Relaxed structures from a DFT study of P substituting for Mo at the coincidence interface of tetragonal MoSi2(110) with O-terminated α-quartz SiO2(0001)

They can include metastable forms and reference structures, such as a clean host or a free molecule. Learned potentials proposed many of the starting structures, and made any amorphous part.

A slab (Mo46O84PSi129, net moment 1.7 μB), relaxed in r2SCAN with the first 48 atoms held:
260
Lattice="13.5521 0 0 6.7438 11.755 0 0 0 35.76" pbc="T T F"
Si 11.735 5.017 15.068
Si 16.52 6.663 15.313
Si 7.005 3.799 15.428
Si 12.997 10.16 15.391
Si 10.858 0.272 15.528
Si 2.146 1.629 15.549
O 11.549 3.495 15.582
Si 7.978 8.313 15.636
O 16.354 5.294 16.173
O 13.618 8.91 16.209
O 2.365 0.235 16.319
O 11.591 6.006 16.345
O 16.378 7.924 16.29
O 7.434 2.557 16.372
O 6.739 5.064 16.422
O 17.234 10.795 16.534
O 12.468 11.173 16.567
O 11.331 1.356 16.683
O 1.94 2.75 16.739
O 8.478 7.139 16.692
O 7.2 9.367 16.652
Si 11.523 3.014 17.177
Si 16.282 5.297 17.862
Si 13.972 9.064 17.891
Si 16.12 10.508 17.946
Si 11.7 5.409 17.984
Si 7.162 2.565 18.054
Si 7.144 5.148 18.103
Si 9.457 6.569 18.131
Si 7.121 10.484 18.069
Si 11.685 10.558 18.084
Mo 9.457 11.721 18.245
Si 2.705 2.8 18.276
Mo 13.926 4.008 18.313
Mo 7.139 7.89 18.349
Mo 16.287 7.909 18.286
Mo 18.447 11.67 18.331
Mo 7.171 0.005 18.384
Mo 4.936 3.928 18.43
Mo 9.439 3.941 18.351
Si 13.987 6.564 18.393
Mo 11.673 7.933 18.424
Si 9.317 1.348 18.528
Si 4.974 1.372 18.454
Si 4.962 6.47 18.463
Si 9.544 9.224 18.472
Si 18.451 9.164 18.571
Si 13.327 1.708 18.715
O 4.016 2.942 6.503
O 4.982 1.686 6.688
O 5.43 7.737 6.849
O 13.778 0.623 6.862
O 8.92 5.312 6.887
O 11.011 8.503 6.965
O 15.115 11.375 7.111
O 15.075 5.35 7.188
O 7.629 11.169 7.71
Si 4.434 2.48 7.995
O 8.367 6.205 8.114
O 17.597 9.544 8.064
O 11.452 7.614 8.236
O 15.636 4.368 8.335
Si 5.096 8.264 8.331
Si 9.088 4.778 8.404
O 16.238 9.176 8.429
Si 13.548 0.546 8.46
Si 10.581 8.976 8.452
Si 15.379 10.636 8.486
Si 14.604 5.573 8.723
O 5.471 3.343 8.867
O 3.42 1.703 8.968
O 8.164 3.587 8.968
O 9.079 8.892 8.963
O 12.123 0.211 9.08
O 10.519 4.705 9.11
O 6.399 8.837 9.104
O 13.124 5.209 9.182
O 11.349 10.197 9.179
O 4.349 7.21 9.313
O 14.046 10.125 9.27
O 14.31 1.578 9.434
O 16.229 11.611 9.482
O 15.199 6.771 9.616
Si 6.769 3.548 9.796
Si 7.784 8.754 9.907
Si 11.771 5.092 10.047
Si 2.241 1.772 10.06
Si 12.689 10.221 10.106
Si 10.926 0.047 10.152
Si 16.659 7.014 10.31
O 6.63 4.96 10.57
O 7.83 7.363 10.732
O 6.848 2.328 10.847
O 2.298 3.21 10.778
O 11.478 6.482 10.827
O 7.867 10 10.947
O 10.855 1.417 11
O 12.666 11.582 10.988
O 2.452 0.578 11.139
O 11.972 3.877 11.105
O 3.41 5.647 11.136
O 12.578 8.938 11.087
O 18 10.538 11.128
O 16.551 8.272 11.333
Si 7.287 6.074 11.529
Si 6.498 1.089 11.808
Si 2.72 4.364 11.816
Si 12.04 7.621 11.831
Si 11.324 2.639 11.919
Si 8.499 11.106 11.929
Si 17.297 9.471 12.123
O 8.594 5.431 12.246
O 14.878 4.825 12.499
O 7.881 0.683 12.563
O 6.132 6.501 12.575
O 13.292 7.014 12.644
O 10.001 3.186 12.686
O 3.797 3.756 12.846
O 10.803 8.07 12.796
O 7.25 11.663 12.801
O 5.361 1.56 12.874
O 12.451 2.076 12.945
O 9.648 10.47 12.884
O 16.196 10.281 13.004
O 18.443 8.819 13.081
Si 9.336 4.508 13.334
Si 14.186 5.939 13.437
Si 15.329 11.48 13.645
Si 13.247 0.926 13.744
Si 4.567 2.67 13.743
Si 5.538 7.472 13.715
Si 10.364 9.306 13.743
O 10.549 5.351 14.017
O 15.357 6.734 14.197
O 8.23 4.088 14.431
O 13.206 5.15 14.447
O 11.713 9.812 14.477
O 14.146 10.862 14.539
O 12.171 0.049 14.614
O 9.581 0.608 14.608
O 4.424 6.691 14.582
O 6.83 7.838 14.638
O 14.325 1.654 14.709
O 3.458 1.943 14.671
O 5.636 3.469 14.653
O 9.279 8.84 14.87
Mo 1.565 1.971 20.508
Si 8.337 3.29 20.508
Si 12.816 3.394 20.536
Si 6.064 4.569 20.537
Si 10.573 4.591 20.457
Si 15.077 4.618 20.507
Mo 8.32 5.915 20.544
Si 10.586 7.222 20.54
Si 15.123 7.237 20.528
Si 8.278 8.504 20.547
Si 12.83 8.549 20.517
Si 8.316 11.127 20.505
Si 12.836 11.112 20.512
Si 17.318 11.126 20.504
Si 8.299 0.642 20.619
Si 3.795 0.654 20.558
Mo 6.052 1.976 20.626
Mo 10.6 1.964 20.603
Si 3.812 3.317 20.572
Mo 3.801 5.924 20.624
Mo 12.841 5.934 20.571
Si 6.075 7.207 20.588
Si 17.303 8.514 20.629
Mo 6.064 9.821 20.629
Mo 10.553 9.836 20.637
Mo 15.096 9.82 20.626
Si 12.839 0.567 20.684
Mo 2.672 0.045 22.84
Si 4.947 1.334 22.81
Si 9.482 1.343 22.805
Si 13.99 1.353 22.834
Si 2.661 2.64 22.805
Si 7.189 2.634 22.831
Mo 4.928 3.942 22.835
Mo 9.454 3.94 22.808
Mo 13.97 3.941 22.811
Si 7.2 5.256 22.78
Si 11.718 5.26 22.788
Si 16.223 5.256 22.836
Si 9.427 6.547 22.763
Si 4.918 6.553 22.828
Si 13.954 6.564 22.778
Mo 7.183 7.852 22.848
Mo 11.704 7.866 22.823
Si 9.439 9.175 22.814
Si 13.964 9.186 22.79
Si 18.484 9.169 22.834
Si 11.697 10.481 22.844
Si 16.203 10.473 22.827
Mo 7.205 0.035 22.864
Mo 11.718 0.037 22.862
Si 11.709 2.642 22.853
Mo 16.222 7.868 22.873
Si 7.179 10.457 22.879
Si 6.021 4.582 25.046
Si 10.558 4.594 25.025
Mo 8.318 5.891 25.043
Si 10.601 7.224 25.028
Si 3.788 0.653 25.077
Si 8.322 0.704 25.115
Si 12.839 0.673 25.115
Mo 1.552 2.005 25.085
Mo 6.05 1.989 25.102
Mo 10.6 2.022 25.139
Si 3.8 3.296 25.129
Si 8.327 3.302 25.065
Si 15.084 4.609 25.107
Mo 3.79 5.891 25.088
Mo 12.849 5.915 25.062
Si 15.118 7.248 25.066
Si 8.309 8.483 25.125
Si 12.825 8.524 25.075
Mo 6.075 9.827 25.057
Mo 10.569 9.812 25.073
Mo 15.074 9.849 25.092
Si 8.296 11.114 25.119
Si 12.823 11.142 25.138
Si 17.396 11.121 25.104
Si 12.822 3.304 25.192
Si 6.066 7.23 25.151
Si 17.371 8.528 25.167
Si 13.92 1.52 27.237
Si 7.114 5.134 27.178
Si 11.65 5.216 27.183
Si 9.508 6.587 27.189
Si 16.163 10.761 27.162
Mo 7.189 0.067 27.342
Si 4.869 1.188 27.342
Si 7.205 2.647 27.301
Mo 4.905 3.887 27.35
Mo 9.441 4.01 27.276
Si 4.908 6.61 27.33
Si 14.041 6.686 27.268
Mo 11.742 7.8 27.265
Mo 16.24 7.976 27.31
Si 13.929 9.21 27.345
Si 7.128 10.185 27.292
Mo 9.338 11.707 27.286
Mo 11.724 0.099 27.353
Si 2.684 2.461 27.355
Mo 13.94 4.061 27.361
Si 16.27 5.478 27.382
Mo 7.288 7.654 27.385
Si 9.51 9.137 27.365
Si 11.624 10.403 27.375
Si 9.481 1.455 27.474
Mo 11.713 2.661 27.795
P 17.361 9.759 28.716
Si 0.492 0.013 28.991
Si 2.635 3.946 29.095
Si 8.33 5.828 29.067
Si 12.766 5.917 29.116
Si 5.942 2.111 29.19
Si 15.114 10.041 29.267

A slab (Mo47O84Si129, net moment 2 μB), relaxed in r2SCAN with the first 48 atoms held:
260
Lattice="13.5521 0 0 6.7438 11.755 0 0 0 35.76" pbc="T T F"
Si 11.735 5.017 15.068
Si 16.52 6.663 15.313
Si 7.005 3.799 15.428
Si 12.997 10.16 15.391
Si 10.858 0.272 15.528
Si 2.146 1.629 15.549
O 11.549 3.495 15.582
Si 7.978 8.313 15.636
O 16.354 5.294 16.173
O 13.618 8.91 16.209
O 2.365 0.235 16.319
O 11.591 6.006 16.345
O 16.378 7.924 16.29
O 7.434 2.557 16.372
O 6.739 5.064 16.422
O 17.234 10.795 16.534
O 12.468 11.173 16.567
O 11.331 1.356 16.683
O 1.94 2.75 16.739
O 8.478 7.139 16.692
O 7.2 9.367 16.652
Si 11.523 3.014 17.177
Si 16.282 5.297 17.862
Si 13.972 9.064 17.891
Si 16.12 10.508 17.946
Si 11.7 5.409 17.984
Si 7.162 2.565 18.054
Si 7.144 5.148 18.103
Si 9.457 6.569 18.131
Si 7.121 10.484 18.069
Si 11.685 10.558 18.084
Mo 9.457 11.721 18.245
Si 2.705 2.8 18.276
Mo 13.926 4.008 18.313
Mo 7.139 7.89 18.349
Mo 16.287 7.909 18.286
Mo 18.447 11.67 18.331
Mo 7.171 0.005 18.384
Mo 4.936 3.928 18.43
Mo 9.439 3.941 18.351
Si 13.987 6.564 18.393
Mo 11.673 7.933 18.424
Si 9.317 1.348 18.528
Si 4.974 1.372 18.454
Si 4.962 6.47 18.463
Si 9.544 9.224 18.472
Si 18.451 9.164 18.571
Si 13.327 1.708 18.715
O 4.025 2.938 6.503
O 4.989 1.681 6.694
O 5.432 7.738 6.85
O 13.781 0.621 6.865
O 8.923 5.306 6.886
O 11.013 8.506 6.966
O 15.122 11.377 7.111
O 15.071 5.356 7.187
O 7.628 11.167 7.714
Si 4.433 2.476 7.998
O 8.366 6.201 8.11
O 17.595 9.543 8.069
O 11.451 7.614 8.235
O 15.631 4.369 8.33
Si 5.093 8.262 8.333
Si 9.086 4.774 8.404
O 16.235 9.175 8.429
Si 13.545 0.544 8.462
Si 10.578 8.974 8.452
Si 15.377 10.635 8.485
Si 14.6 5.573 8.722
O 5.465 3.338 8.876
O 3.412 1.7 8.963
O 8.159 3.582 8.965
O 9.075 8.887 8.958
O 12.118 0.208 9.077
O 10.513 4.702 9.116
O 6.395 8.833 9.11
O 13.12 5.208 9.179
O 11.342 10.194 9.186
O 4.344 7.206 9.31
O 14.04 10.125 9.261
O 14.305 1.575 9.439
O 16.225 11.608 9.487
O 15.195 6.768 9.619
Si 6.767 3.547 9.799
Si 7.783 8.754 9.907
Si 11.768 5.092 10.047
Si 2.237 1.772 10.06
Si 12.687 10.221 10.106
Si 10.924 0.047 10.152
Si 16.657 7.013 10.311
O 6.632 4.963 10.566
O 7.832 7.365 10.738
O 2.295 3.212 10.773
O 11.477 6.485 10.824
O 6.849 2.332 10.855
O 7.87 10.003 10.943
O 10.856 1.421 10.995
O 12.668 11.585 10.984
O 2.452 0.582 11.143
O 11.972 3.881 11.109
O 3.408 5.647 11.139
O 12.582 8.939 11.089
O 17.999 10.541 11.131
O 16.551 8.273 11.331
Si 7.288 6.074 11.529
Si 6.5 1.088 11.809
Si 2.721 4.361 11.815
Si 12.042 7.62 11.83
Si 11.324 2.639 11.919
Si 8.501 11.107 11.929
Si 17.297 9.47 12.123
O 8.595 5.427 12.244
O 14.883 4.819 12.506
O 7.885 0.678 12.56
O 6.134 6.497 12.577
O 13.295 7.009 12.64
O 10.002 3.183 12.689
O 3.803 3.747 12.837
O 10.807 8.069 12.797
O 7.251 11.659 12.804
O 5.365 1.553 12.88
O 12.452 2.072 12.942
O 9.651 10.468 12.881
O 16.198 10.276 13.008
O 18.445 8.816 13.078
Si 9.337 4.506 13.334
Si 14.188 5.936 13.437
Si 15.33 11.477 13.646
Si 13.248 0.924 13.744
Si 4.57 2.666 13.742
Si 5.539 7.47 13.715
Si 10.365 9.304 13.742
O 10.549 5.351 14.017
O 15.357 6.735 14.197
O 8.231 4.088 14.432
O 13.206 5.151 14.447
O 11.713 9.812 14.478
O 14.145 10.862 14.539
O 12.171 0.048 14.615
O 9.581 0.607 14.607
O 4.424 6.69 14.581
O 6.829 7.838 14.638
O 14.325 1.653 14.709
O 3.458 1.944 14.671
O 5.637 3.469 14.652
O 9.279 8.839 14.868
Mo 1.567 1.97 20.506
Si 8.337 3.291 20.509
Si 12.814 3.395 20.531
Si 6.066 4.568 20.542
Si 10.571 4.592 20.457
Si 15.077 4.617 20.504
Si 10.585 7.223 20.545
Si 15.122 7.237 20.524
Si 8.28 8.502 20.547
Si 12.827 8.548 20.523
Si 8.317 11.127 20.504
Si 12.836 11.111 20.515
Si 17.315 11.126 20.496
Si 8.297 0.642 20.618
Si 3.797 0.653 20.558
Mo 6.053 1.975 20.628
Mo 10.599 1.962 20.603
Si 3.815 3.317 20.575
Mo 3.803 5.921 20.622
Mo 8.318 5.918 20.555
Mo 12.838 5.934 20.57
Si 6.077 7.206 20.586
Si 17.303 8.513 20.626
Mo 6.064 9.82 20.629
Mo 10.552 9.837 20.64
Mo 15.092 9.821 20.624
Si 12.837 0.567 20.679
Mo 2.672 0.043 22.844
Si 4.95 1.333 22.814
Si 9.478 1.342 22.805
Si 13.993 1.355 22.822
Si 2.666 2.64 22.803
Si 7.188 2.63 22.835
Si 11.709 2.645 22.842
Mo 4.931 3.94 22.844
Mo 9.453 3.94 22.81
Mo 13.97 3.941 22.804
Si 7.2 5.254 22.799
Si 11.713 5.263 22.789
Si 16.223 5.254 22.835
Si 4.916 6.547 22.819
Si 9.427 6.548 22.78
Si 13.95 6.564 22.771
Mo 11.7 7.868 22.834
Si 9.441 9.174 22.818
Si 13.965 9.184 22.804
Si 18.488 9.175 22.84
Si 11.699 10.479 22.849
Si 16.201 10.469 22.815
Mo 7.206 0.03 22.869
Mo 11.725 0.029 22.854
Mo 7.179 7.864 22.857
Mo 16.221 7.865 22.855
Si 7.178 10.461 22.859
Si 10.552 4.596 25.027
Si 15.104 7.24 25.031
Si 3.787 0.651 25.082
Si 8.327 0.69 25.133
Si 12.841 0.69 25.08
Mo 1.558 1.999 25.073
Mo 6.054 1.977 25.11
Mo 10.602 2.012 25.114
Si 3.812 3.289 25.138
Si 8.327 3.302 25.061
Si 6.038 4.572 25.086
Si 15.086 4.601 25.092
Mo 3.788 5.888 25.08
Mo 8.314 5.894 25.067
Mo 12.85 5.913 25.056
Si 6.051 7.2 25.128
Si 10.588 7.222 25.07
Si 8.309 8.484 25.111
Si 12.822 8.522 25.097
Si 17.385 8.531 25.112
Mo 6.036 9.816 25.123
Mo 10.56 9.815 25.083
Mo 15.089 9.837 25.101
Si 8.296 11.117 25.115
Si 17.358 11.136 25.094
Si 12.816 3.305 25.183
Si 12.836 11.138 25.156
Si 13.923 1.538 27.223
Si 11.645 5.235 27.168
Mo 16.269 7.969 27.234
Mo 7.211 0.069 27.345
Mo 11.769 0.085 27.283
Si 4.885 1.172 27.333
Si 7.241 2.662 27.284
Mo 9.473 3.981 27.252
Mo 13.954 4.063 27.343
Si 7.121 5.183 27.28
Si 9.49 6.594 27.314
Si 14 6.664 27.266
Mo 7.16 7.75 27.302
Mo 11.739 7.816 27.279
Si 16.245 10.664 27.295
Mo 9.334 11.713 27.295
Si 9.535 1.417 27.43
Si 2.684 2.456 27.354
Mo 4.922 3.865 27.373
Si 16.258 5.455 27.369
Si 4.915 6.543 27.389
Si 9.493 9.121 27.363
Si 13.977 9.245 27.402
Si 7.164 10.226 27.361
Si 11.619 10.399 27.384
Mo 11.718 2.705 27.825
Mo 18.389 9.167 27.792
Si 0.405 0.099 29.047
Si 2.639 3.945 29.091
Si 12.794 5.775 29.137
Si 6.011 2.062 29.171
Si 8.335 5.812 29.168
Si 15.639 9.418 29.254
